Simulation summary

Q: What does PBE+D3(BJ) give for LiBiGe2O6 (P4/mmm) (at p = 6 GPa)?
A: The theoretical smallest direct gap is 1.841 eV.

Q: What does DFT-PBEsol give for In2AlGaN4 (P3m1) (uniaxial ε_[11-20] = +1.6%, ε⊥ = 0)?
A: The theoretical smallest direct gap is 0.546 eV.

Task: estimate the GLLB-SC result for a sheet of Bi2Te2O.
Answer: theoretical smallest direct gap 2.101 eV

Task: estimate the PBE0 result for cubic BaTiO3 (uniaxial strain ∥ [110]: +0.5%).
Answer: theoretical smallest direct gap 3.901 eV
When unstrained BaTiO3 (Pm-3m) is measured, the band gap is 3.41 eV (thermal gap from high-temperature equilibrium conductivity (above 600 C), conductivity minimum vs PO2).